{"formula": "SnGe", "sg": "F-43m", "xc": "r2SCAN meta-GGA", "frequency-pressure slope of the highest phonon mode [cm-1/GPa]": 5.2, "Grüneisen constant of the highest-frequency vibration": 1.20, "minimum mode Grüneisen parameter γ_min (ω ≥ 50 cm-1)": 1.2, "K [GPa]": 55}
{"formula": "Ca4GeN4", "sg": "P2_1/c, no. 14", "xc": "r2SCAN meta-GGA", "frequency-pressure slope of the highest phonon mode [cm-1/GPa]": 7.5, "Grüneisen constant of the highest-frequency vibration": 0.99, "minimum mode Grüneisen parameter γ_min (ω ≥ 50 cm-1)": 0.6, "K [GPa]": 90}
{"formula": "Gd2SCl4", "sg": "C2/c", "xc": "r2SCAN meta-GGA", "frequency-pressure slope of the highest phonon mode [cm-1/GPa]": 6.3, "Grüneisen constant of the highest-frequency vibration": 1.03, "minimum mode Grüneisen parameter γ_min (ω ≥ 50 cm-1)": 0.89, "K [GPa]": 50}
{"formula": "hexagonal gadolinium oxide", "sg": "P-3m1, no. 164", "xc": "r2SCAN meta-GGA", "frequency-pressure slope of the highest phonon mode [cm-1/GPa]": 3.5, "Grüneisen constant of the highest-frequency vibration": 1.03, "minimum mode Grüneisen parameter γ_min (ω ≥ 50 cm-1)": 0.85, "K [GPa]": 140, "observed": "Gd2O3 (C-type cubic, Ia-3): bulk modulus 188 GPa (B0' fixed at 4)"}
{"formula": "GaSc3O", "sg": "Pm-3m, no. 221", "xc": "r2SCAN meta-GGA", "frequency-pressure slope of the highest phonon mode [cm-1/GPa]": 9.3, "Grüneisen constant of the highest-frequency vibration": 2.02, "minimum mode Grüneisen parameter γ_min (ω ≥ 50 cm-1)": 0.8, "K [GPa]": 112}
{"formula": "beta-cobalt sulfate", "xc": "r2SCAN+U", "frequency-pressure slope of the highest phonon mode [cm-1/GPa]": 6.1, "Grüneisen constant of the highest-frequency vibration": 0.41, "minimum mode Grüneisen parameter γ_min (ω ≥ 50 cm-1)": -0.9, "K [GPa]": 81}
{"formula": "SnFe2Cu6S8", "sg": "P-4m2, no. 115", "xc": "r2SCAN meta-GGA", "frequency-pressure slope of the highest phonon mode [cm-1/GPa]": 6.3, "Grüneisen constant of the highest-frequency vibration": 1.30, "minimum mode Grüneisen parameter γ_min (ω ≥ 50 cm-1)": -1.5, "K [GPa]": 77}
{"formula": "MoCr2F8", "sg": "C2/m, no. 12", "xc": "r2SCAN+U", "frequency-pressure slope of the highest phonon mode [cm-1/GPa]": 7.8, "Grüneisen constant of the highest-frequency vibration": 0.89, "minimum mode Grüneisen parameter γ_min (ω ≥ 50 cm-1)": -1.3, "K [GPa]": 73}
{"formula": "BaSi6N8", "sg": "Imm2, no. 44", "xc": "r2SCAN meta-GGA", "frequency-pressure slope of the highest phonon mode [cm-1/GPa]": 3.1, "Grüneisen constant of the highest-frequency vibration": 0.47, "minimum mode Grüneisen parameter γ_min (ω ≥ 50 cm-1)": -0.11, "K [GPa]": 171}
{"formula": "Bi2TeS2", "sg": "R3m, no. 160", "xc": "r2SCAN+rVV10", "frequency-pressure slope of the highest phonon mode [cm-1/GPa]": 4.1, "Grüneisen constant of the highest-frequency vibration": 0.53, "minimum mode Grüneisen parameter γ_min (ω ≥ 50 cm-1)": -0.11, "K [GPa]": 31}
{"formula": "CaNb2O6", "sg": "Pbcn", "xc": "r2SCAN meta-GGA", "frequency-pressure slope of the highest phonon mode [cm-1/GPa]": 4.0, "Grüneisen constant of the highest-frequency vibration": 0.44, "K [GPa]": 100}
{"formula": "breathing pyrochlore Cr4InCuS8", "xc": "r2SCAN meta-GGA", "frequency-pressure slope of the highest phonon mode [cm-1/GPa]": 6.4, "Grüneisen constant of the highest-frequency vibration": 1.46, "minimum mode Grüneisen parameter γ_min (ω ≥ 50 cm-1)": -0.1, "K [GPa]": 92}
{"formula": "Au2SrGe2", "sg": "I4/mmm, no. 139", "xc": "r2SCAN meta-GGA", "frequency-pressure slope of the highest phonon mode [cm-1/GPa]": 6.9, "Grüneisen constant of the highest-frequency vibration": 2.49, "minimum mode Grüneisen parameter γ_min (ω ≥ 50 cm-1)": 1.7, "K [GPa]": 78}
{"formula": "spinel Rh2MgO4", "sg": "Fd-3m, no. 227", "xc": "r2SCAN meta-GGA", "frequency-pressure slope of the highest phonon mode [cm-1/GPa]": 4.8, "Grüneisen constant of the highest-frequency vibration": 1.46, "minimum mode Grüneisen parameter γ_min (ω ≥ 50 cm-1)": -0.15, "K [GPa]": 188}
{"formula": "WTi", "sg": "Fd-3m, no. 227", "xc": "r2SCAN meta-GGA", "frequency-pressure slope of the highest phonon mode [cm-1/GPa]": 1.0, "Grüneisen constant of the highest-frequency vibration": 0.68, "minimum mode Grüneisen parameter γ_min (ω ≥ 50 cm-1)": 0.68, "K [GPa]": 181}
{"formula": "1T-TiSe2", "sg": "P-3m1", "xc": "r2SCAN+rVV10", "frequency-pressure slope of the highest phonon mode [cm-1/GPa]": 6.3, "Grüneisen constant of the highest-frequency vibration": 0.63, "minimum mode Grüneisen parameter γ_min (ω ≥ 50 cm-1)": 0.5, "K [GPa]": 30}
{"formula": "yttrium disilicide", "sg": "C2/m, no. 12", "xc": "r2SCAN meta-GGA", "frequency-pressure slope of the highest phonon mode [cm-1/GPa]": 6.9, "Grüneisen constant of the highest-frequency vibration": 1.47, "minimum mode Grüneisen parameter γ_min (ω ≥ 50 cm-1)": 1.12, "K [GPa]": 91}
{"formula": "yttrium monoxide", "sg": "R-3m, no. 166", "xc": "r2SCAN meta-GGA", "frequency-pressure slope of the highest phonon mode [cm-1/GPa]": 5.9, "Grüneisen constant of the highest-frequency vibration": 1.08, "minimum mode Grüneisen parameter γ_min (ω ≥ 50 cm-1)": -0.6, "K [GPa]": 110}
{"formula": "L21 InZrPd2", "xc": "r2SCAN meta-GGA", "frequency-pressure slope of the highest phonon mode [cm-1/GPa]": 2.4, "Grüneisen constant of the highest-frequency vibration": 2.20, "minimum mode Grüneisen parameter γ_min (ω ≥ 50 cm-1)": 2.2, "K [GPa]": 151}
{"formula": "Al2YGe2", "sg": "P-3m1, no. 164", "xc": "r2SCAN meta-GGA", "frequency-pressure slope of the highest phonon mode [cm-1/GPa]": 6.0, "Grüneisen constant of the highest-frequency vibration": 1.54, "minimum mode Grüneisen parameter γ_min (ω ≥ 50 cm-1)": 1.1, "K [GPa]": 78}
{"formula": "La2O4", "sg": "C2/m, no. 12", "xc": "r2SCAN meta-GGA", "frequency-pressure slope of the highest phonon mode [cm-1/GPa]": 4.0, "Grüneisen constant of the highest-frequency vibration": 0.58, "minimum mode Grüneisen parameter γ_min (ω ≥ 50 cm-1)": 0.58, "K [GPa]": 127}
{"formula": "A15 V3Pt", "sg": "Pm-3n", "xc": "r2SCAN meta-GGA", "frequency-pressure slope of the highest phonon mode [cm-1/GPa]": 1.2, "Grüneisen constant of the highest-frequency vibration": 0.90, "K [GPa]": 214}
{"formula": "sodium hydrogen selenate", "sg": "P2_1/c, no. 14", "xc": "r2SCAN meta-GGA", "frequency-pressure slope of the highest phonon mode [cm-1/GPa]": -37.6, "Grüneisen constant of the highest-frequency vibration": -0.34, "minimum mode Grüneisen parameter γ_min (ω ≥ 50 cm-1)": -0.39, "K [GPa]": 28}
{"formula": "LaAgOS", "sg": "P4/nmm", "xc": "r2SCAN meta-GGA", "frequency-pressure slope of the highest phonon mode [cm-1/GPa]": 3.5, "Grüneisen constant of the highest-frequency vibration": 0.58, "minimum mode Grüneisen parameter γ_min (ω ≥ 50 cm-1)": 0.58, "K [GPa]": 77}